Simulation summary

With r2SCAN, we obtain for ScAlTa2O8 (space group P1) an energy of mixing from ScTaO4 and AlTaO4 in the P21 structure of -8.553 meV/atom.